{"formula": "InGa2AlSb4", "sg": "Amm2", "xc": "PBEsol+D3(BJ)", "remark": "doubtful: it includes the strain energy of another functional's geometry", "ΔE_mix vs. Amm2 In₃AlSb₄ and Amm2 Ga₃AlSb₄ [meV/atom]": 9.937}